Calculated properties

Q: What does BEEF-vdW on rev-vdW-DF2 geometries give for an ordered monolayer of the alkyne C20H38 (R-C≡CH → RCC* + ½ H2, R = octadecyl) on bare Cu(111) (5.21 molecules per nm², 2 per cell) (remark: this kind of calculation missed its lab check; such changes were mostly too negative)?
A: The coating-induced work function change is -1.79 eV.